First-principles data

Crystal  System  Theory  Remark  Stable charge across the gap of amorphous In3GaZn2O8 [e]
V_O near the a-Al₂O₃/a-In₃GaZn₂O₈ interface  a-Al₂O₃ side, 0.4 Å from interface 1, site with 3 Al nearest neighbors  HISS  one site in one model; shallow levels aren't counted; a lower structure may be missing  2
an O vacancy near the interface of amorphous HfO2 on amorphous In3GaZn2O8  0.8 Å into the amorphous HfO2 from interface 1  TASK  one site in one model; shallow levels aren't counted; the defect moves or rebonds away from this site; a lower structure may be missing  2